Calculated properties

At the G0W0@ωB97X-D3(BJ)//ωB97X-D3(BJ) level, gaseous InMe2(SiMe3) (name: dimethyl(trimethylsilyl)indium) (remark: not checked against measurements) shows a binding energy of occupied level 2 counted down from the HOMO, degenerate levels counted once of 9.0 eV, a binding energy of occupied level 3 counted down from the HOMO, degenerate levels counted once of 10.8 eV, a binding energy of occupied level 4 counted down from the HOMO, degenerate levels counted once of 12.4 eV, a binding energy of occupied level 5 counted down from the HOMO, degenerate levels counted once of 13.4 eV, a binding energy of occupied level 6 counted down from the HOMO, degenerate levels counted once of 13.8 eV and a binding energy of occupied level 7 counted down from the HOMO, degenerate levels counted once of 14.3 eV.
At the optB88-vdW on rev-vdW-DF2 geometries level, an ordered monolayer of the amine C18H39N (R-NH2 → RNH2*, R = octadecyl) on Ni(111) (clean surface) (3.85 molecules/nm², 1 per cell) (remark: not checked against measurements; noisy by about 0.05 eV) shows a substrate work function before coating of 5.40 eV.
At the r2SCAN+rVV10 level, the ligand transfer F* + AlCl(CH3)2 → Cl* + AlF(CH3)2, which hands Cl to a top La atom (originally bonded to 9 F; already with 2 Cl in place of as many F) on LaF3 surface with (0001) orientation (1.33 nm² supercell) (remark: this method missed its lab check on barriers; a higher saddle may lie on the way; a lower path may exist; a more strongly bound state lies off this path; the saddle may be that of another motion) shows an overall energy barrier, desorption included (largest energy rise from any state to any later state) of 2.00 eV.
At the DFT-PBEsol level, Ar solute at the Σ5(310)[001] STGB in bcc Mo (one segregated atom for every 0.78 nm² of boundary) (remark: only its sign in r2SCAN was checked against measurements) shows a change in Griffith work of interfacial separation per solute atom (Rice-Wang, negative if embrittling), solute kept at the site where cleavage finds it of -6.14 eV.